Simulation summary

compound; symmetry; case; method; remark; result
Zr₂VWSe₈; -; ultrathin sheet, +2.4% in-plane biaxial strain; MACE-MPA-0 (machine-learned potential); not the ground state; "strain energy per atom 9.112 meV atom⁻¹; average in-plane stress σ_2D (+ tensile, − compressive) 1.516 N/m"
Pt2PdNiSi4; Pm; -; DFT-LDA; -; N(E) within ~0.2 eV of E_F 0.299 states/eV per atom
CsPbI₂Br; P4/mmm; -; revPBE+D3; doubtful; relative energy vs. the Pmmm polymorph -37.15 meV atom⁻¹
PdCoNi₂; F4̄3m; -; DFT-LDA; -; net magnetization 0.83 μB per atom